Computed values

crystal; space group; method; net moment [μB per atom]
Mn2Sn3; C2/m; DFT-r2SCAN; 0.00